LDA predicts that Mn2CoNi (space group Pmmm) has a density of states within about 0.4 eV of the Fermi level of 1.335 states/eV per atom and a largest spin moment on one atom of 1.940 μB.
r2SCAN predicts that SiGe5Sb8 (space group Pm) has a density of states within about 0.4 eV of the Fermi level of 0.355 states/eV per atom.
SCAN gives TaCr2 (space group P63/mmc) (+2.4% biaxial strain in the (11-20) plane) a density of states within about 0.4 eV of the Fermi level of 0.887 states/eV per atom.
PBE+D3(BJ) predicts that ZrTiSn2Te8 (space group P2/m) (+1.6% biaxial strain in the (100) plane) has a density of states within about 0.4 eV of the Fermi level of 0.556 states/eV per atom, an energy relative to the unstrained cell of 2.378 meV/atom and a mean in-plane stress, positive in tension of 0.880 GPa.
revTPSS gives Hg8STe7 (space group Pmmm) a density of states within about 0.4 eV of the Fermi level of 0.467 states/eV per atom.
rev-vdW-DF2 predicts that GeGa2Sb2Te7 (space group P-3m1) (remark: doubtful) has a density of states within about 0.4 eV of the Fermi level of 0.301 states/eV per atom.
LDA gives GeCO4 (space group P4/nbm) (with the lattice vectors of PbCO4) a density of states within about 0.4 eV of the Fermi level of 0.634 states/eV per atom.
PBE+D3(BJ) predicts that TaMoS4 (space group P-3m1) (+0.8% biaxial strain in the (10-10) plane) has a density of states within about 0.4 eV of the Fermi level of 0.316 states/eV per atom, an energy relative to the unstrained cell of 0.749 meV/atom and a mean in-plane stress, positive in tension of 1.014 GPa.
LDA predicts that Nb4AlC3 (space group P63/mmc) has a density of states within about 0.4 eV of the Fermi level of 0.288 states/eV per atom.
PBE gives Ti2TaNbO8 (space group Pm) (remark: doubtful) a density of states within about 0.4 eV of the Fermi level of 0.458 states/eV per atom.
RPBE predicts that AlMn (space group Pm-3m) (remark: not the ground state; doubtful) has a density of states within about 0.4 eV of the Fermi level of 1.388 states/eV per atom.
rev-vdW-DF2 gives V4C3Si (space group P63/mmc) a density of states within about 0.4 eV of the Fermi level of 0.583 states/eV per atom.
r2SCAN+rVV10 predicts that Sc2Bi2AsCl (space group P3m1) has a density of states within about 0.4 eV of the Fermi level of 0.705 states/eV per atom.
PBE gives WTa3O8 (space group Cmmm) (under biaxial strain of +1% in the (001) plane) a density of states within about 0.4 eV of the Fermi level of 0.433 states/eV per atom, an energy relative to the unstrained cell of 3.196 meV/atom and a mean in-plane stress, positive in tension of 4.725 GPa.
PBE predicts that ZrTi3N4 (space group Cmmm) (+3% uniaxial deformation along [100], cell otherwise fixed) has a density of states within about 0.4 eV of the Fermi level of 0.425 states/eV per atom, an energy relative to the unstrained cell of 12.72 meV/atom and a uniaxial stress, positive in tension of 12.84 GPa.
r2SCAN predicts that NbMo3N4 (space group P-6m2) (under biaxial strain of +0.5% in the (0001) plane) (remark: doubtful: the average over energy may be far from the value at the Fermi level itself, and can even change the other way) has a density of states within about 0.4 eV of the Fermi level of 0.444 states/eV per atom.
PBE gives SrZrRu6Si4 (space group P6/mmm) (pressurized to 8 GPa) a density of states within about 0.4 eV of the Fermi level of 0.807 states/eV per atom.
RPBE predicts that CoFe (space group Pm-3m) (remark: doubtful: the cells may differ in a second way, such as a distortion that only some of them made, so their differences needn't come from the stated change) has a density of states within about 0.4 eV of the Fermi level of 0.629 states/eV per atom, a spin polarisation near the Fermi level of -54.32 % and a largest spin moment on one atom of 2.734 μB. When it is measured, the ordered moment is 2.9 μB (for Fe).
PBE gives Fe5CuO8 (space group R-3m) (remark: not the ground state; doubtful) a density of states within about 0.4 eV of the Fermi level of 1.005 states/eV per atom and a spin polarisation near the Fermi level of -2.94 %.
PBEsol gives TaHfC2 (space group P-6m2) a density of states within about 0.4 eV of the Fermi level of 0.353 states/eV per atom.
PBE predicts that IrCS4 (space group P2_1/c) (under uniaxial strain of +0.75% in the [100] direction) has a density of states within about 0.4 eV of the Fermi level of 0.136 states/eV per atom.
GFN1-xTB (tight binding) predicts that AlB5P6 (space group Amm2) (pressurized to 6 GPa) has a density of states within about 0.4 eV of the Fermi level of 0.106 states/eV per atom.
r2SCAN predicts that V3Te4 (space group P6_3/m) has a density of states within about 0.4 eV of the Fermi level of 0.584 states/eV per atom.
PW91 predicts that Zr3Al3C5 (space group P63/mmc) has a density of states within about 0.4 eV of the Fermi level of 0.094 states/eV per atom.
PBE predicts that tongbaite (Cr3C2) has a density of states within about 0.4 eV of the Fermi level of 0.712 states/eV per atom.
r2SCAN predicts that HfMo5CN5 (space group P3m1) (under biaxial strain of -4.5% in the (11-20) plane) has a density of states within about 0.4 eV of the Fermi level of 0.393 states/eV per atom, an energy relative to the unstrained cell of 100.7 meV/atom and a mean in-plane stress, positive in tension of -35.33 GPa.
PBE predicts that HfZrTi2Re8 (space group P3m1) has a density of states within about 0.4 eV of the Fermi level of 1.000 states/eV per atom.
LDA gives AuIn3 (space group P4_2/mnm) a density of states within about 0.4 eV of the Fermi level of 0.416 states/eV per atom.
PBE predicts that Pd8In3Sn (space group P-6m2) has a density of states within about 0.4 eV of the Fermi level of 0.399 states/eV per atom.
PBE+D3(BJ) predicts that orthorhombic CuSe has a density of states within about 0.4 eV of the Fermi level of 0.356 states/eV per atom.
PBE+D3(BJ) gives Y2Bi2AsCl (space group P3m1) a density of states within about 0.4 eV of the Fermi level of 0.666 states/eV per atom.
PBEsol predicts that NbSi5C3Ge3 (space group P3m1) (under biaxial strain of +2.4% in the (0001) plane) has a density of states within about 0.4 eV of the Fermi level of 0.274 states/eV per atom.